At the rVV10 level, CeRh₃ in Pm3̄m shows a magnetic moment per atom of 0.0 μB/atom.
According to PBEsol, Sc2Al in P63/mmc has a magnetic moment per atom of 0.0 μB/atom.
According to RPBE, MnGa₄ in Im3̄m (remark: in its own antiferromagnetic order) has a magnetic moment per atom of 0.0 μB/atom.
According to r2SCAN, L12 ScPt₃ has a magnetic moment per atom of 0.0 μB/atom.
According to SCAN, HfMo2 in Fd-3m has a magnetic moment per atom of 0.0 μB/atom.
When GdN (Fm-3m) is measured, the saturation moment per atom is 3.5 μB. According to HSE06, rock-salt gadolinium nitride has a magnetic moment per atom of 3.5 μB/atom.
According to AM05, CeRhAs in Pnma has a magnetic moment per atom of 0.0 μB/atom.
At the r2SCAN+rVV10 level, CrS in C2/c (remark: in its own antiferromagnetic order) shows a magnetic moment per atom of 0.0 μB/atom.
At the SCAN level, 2-manganese tetraphosphide shows a magnetic moment per atom of 0.0 μB/atom.
According to r2SCAN+rVV10, mullite-type BiMn₂O₅ (remark: in its own antiferromagnetic order) has a magnetic moment per atom of 0.0 μB/atom.
According to LAK, cubic antiperovskite MgNi₃C has a magnetic moment per atom of 0.1 μB/atom.
According to HSE06, B2 HfCo has a magnetic moment per atom of 0.5 μB/atom.
At the RPBE level, YbAgGe in P-62m shows a magnetic moment per atom of 0.0 μB/atom.
In the lab, MgFe2O4 (spinel, Fd-3m) shows a saturation moment per atom of 0.157 μB (extrapolated to 0 K). According to BLYP, magnesium ferrite in Imma has a magnetic moment per atom of 0.0 μB/atom.
Experimentally, NiFe2O4 (spinel, Fd-3m) has a saturation moment per atom of 0.343 μB. At the r2SCAN0 level, inverse spinel nickel ferrite in Imma shows a magnetic moment per atom of 0.3 μB/atom.
At the LAK level, LaTi₂Al₂₀ in Fd3̄m shows a magnetic moment per atom of 0.0 μB/atom.